Compound  Symmetry  System  Method  Remark  Result  measured
HfZrGeSiS8  I-4  -  MACE-MPA-0 (machine-learned potential)  -  V/N 19.0 Å3/atom  -
Zn2CdGa2GeO8  Cm, no. 8  uniaxial strain ε = -0.5% along [010]  GGA-PBE  doubtful  direction-averaged hole mass mh (harmonic mean) 2.331 m0  -
zinc blende ZnS  -  uniaxial strain ε = -1.6% along [001]  GGA-PBEsol  -  direction-averaged hole mass mh (harmonic mean) 0.352 m0; E_strain 0.952 meV/atom; uniaxial stress (tension positive) -0.892 GPa  unstrained ZnS (zincblende, F-43m): hole mass = 0.59 m_e (300 K)
Tl2DyCuCl6  Fm-3m, no. 225  same cell size and shape as Cs2DyCuCl6  GGA-PBEsol  -  mean distance to the closest neighbouring atom 2.730 angstrom; mean distance between the thallium site and the 12 closest atoms 3.627 angstrom  -
CrVO3  R3, no. 146  same cell size and shape as TiVO3  PBE+rVV10L  -  DOS near EF (about ±0.2 eV) 0.755 states/eV per atom; spin polarization near EF 14.32 %; largest local spin magnetic moment μ_spin 2.653 Bohr magnetons  -
PbBi  Pm-3m, no. 221  -  PET-MAD-S 1.6 (machine-learned potential)  -  formation energy per atom 0.11 eV atom⁻¹  -
cubic SrTiO3  Pm-3m  -1.6% uniaxial strain along [111]  PBE+U  -  E_strain 2.934 meV/atom; uniaxial stress (tension positive) -4.681 GPa  -
ilmenite-type magnesium metasilicate  -  +3% biaxial strain parallel to (0001)  GW (G0W0@PBE)  -  calculated minimum direct band gap 7.810 eV  unstrained MgSiO3 (enstatite, Pbca): band gap = 8.8 eV (300 K, normal-incidence specular reflectance)
ScInAl4N6  Cm, no. 8  +1.5% biaxial strain in (010), no Poisson relaxation  GGA-PBEsol  -  E_strain 5.841 meV/atom; mean biaxial stress (tension positive) 5.750 GPa  -
AlB7P8  Pmm2  -  r2SCAN+D4  -  conduction-band effective mass 0.33 m0  -
B1 magnesium sulphide  -  at 2.5 GPa  PBEsol+D3(BJ)-ATM  -  static dielectric constant ε0 12.4  MgS (rock salt, Fm-3m) at ambient pressure: static permittivity = 11
ordered AlSe0.5S0.5  P-6m2, no. 187  same cell size and shape as Ga2SeS  DFT-LDA  -  lowest zone-center optical phonon frequency (negative if imaginary) 29.03 cm^-1  -
CuGaCl4  Cmmm  at 2 GPa  GGA-PBEsol  doubtful: the gap is so narrow that the bands may be inverted  direction-averaged hole mass mh (harmonic mean) 1.924 m0  -
Hf2Zr3Ti3Si8  Pmm2, no. 25  -  GGA-PBEsol  -  DOS near EF (about ±0.4 eV) 0.522 states/eV per atom  -
LiZn  I41/amd, no. 141  -  GGA-PBEsol  -  DOS near EF (about ±0.4 eV) 0.306 states/eV per atom  -
MnFeNi6  P4/mmm, no. 123  -  SevenNet-0 (machine-learned potential)  -  formation energy per atom -0.04 eV atom⁻¹  -